DFT results

hexagonal IrCoGe (space group P6_3/mmc, No. 194)
functional: MACE-MPA-0 (machine-learned potential)
second-order elastic constant C44: 65.11 GPa

trigonal TaSi2CGe2 (space group P3m1, No. 156)
functional: PBEsol
remark: doubtful: it includes the strain energy of another functional's geometry
formation energy from the elements: 0.2 eV atom⁻¹

orthorhombic Lu3Cr6NiC2 (space group Cmcm, No. 63)
functional: PBE
mean atomic volume: 14 Å^3/atom

tetragonal lead zirconate (space group I4/m, No. 87)
functional: LDA
remark: doubtful: it includes the strain energy of another functional's geometry
formation energy from the elements: -2.7 eV atom⁻¹